Simulation summary

We ran HSE06 hybrid DFT on In2Al2PSb3 (P3m1) (remark: without LO-TO splitting) and found that its highest Γ-point phonon frequency is 415 cm⁻¹.

We ran MACE-MPA-0 (machine-learned potential) on PbAl2Si2O8 (P-3, #147) (remark: without LO-TO splitting) and found that its highest Γ-point phonon frequency is 1132 cm⁻¹.

When scheelite-type bismuth arsenate is calculated with HSE06 hybrid DFT, the calculated band-gap energy is 4.17 eV.

When Ag5Cu (P4/mmm, #123) is calculated with DFT (PBEsol) (remark: without LO-TO splitting), the highest Γ-point phonon frequency is 199 cm⁻¹.

We ran r2SCAN meta-GGA on LiKMoSe4 (I-4, #82) and found that its m_e* is 1.85 m_e.

When BeMg3SeTeS2 (Cm, #8) (-0.8% uniaxial strain along [010]) is calculated with r2SCAN meta-GGA, the lattice parameter along the a axis is 14.79 angstrom, the b lattice parameter is 4.053 angstrom, the unit cell dimension c is 7.066 angstrom, the density ρ is 3.099 g/cm3, the ⟨d_NN⟩ is 2.344 angstrom and the minimum first-shell distance around Te is 2.478 angstrom.

We ran MACE-MPA-0 (machine-learned potential) on Sr2ZnO2Br2 (C2/m, #12) (+0.5% biaxial strain in the (100) plane) and found that its V/N is 22.5 Å³ per atom.

We ran r2SCAN meta-GGA on TaSbO (P21/c, #14) and found that its enthalpy of formation is -1.08 eV atom⁻¹.

When Cs2RbAsF6 (Fm-3m) (+0.8% uniaxial strain along [110]) is calculated with DFT (PBEsol), the ΔE vs. the undeformed cell is 0.078 meV per atom and the σ_uniaxial (tensile > 0) is 0.152 GPa.

When Ga4As3Bi (P-43m, #215) is calculated with GFN1-xTB (tight binding) (remark: without LO-TO splitting), the highest Γ-point phonon frequency is 212 cm⁻¹.

When Rb4AlGa3Si2Ge2 (Imm2, #44) (+2.4% uniaxial strain along [001]) is calculated with DFT (PBEsol), the lowest q = 0 optical phonon frequency ν_opt (minus sign if imaginary) is 44.07 cm⁻¹.

We ran DFT (PBEsol) on Ag2ZnGeTe4 (I-42m) and found that its B_0 is 49 GPa.